DFT results

A silicon substitutional on phosphorus in alpha-ZnP2 was studied in the study of a defect (r²SCAN, against HSE06's band edges), where its ΔH_f of the defect at E_F = E_VBM + E_g/2 in its most favorable growth limit equals 1.39 eV.
Within r²SCAN, FePd2 (space group P-3m1) is found to have an E_f of -0.11 eV atom⁻¹.
CdScHf2N2 (space group P63/mmc) was studied in LDA, where its bulk modulus B_0 equals 172 GPa.
Within r²SCAN, Ti6Ru3ZnAl2 (100) (space group I4/mmm) is found to have a surface energy γ of 1.79 J/m².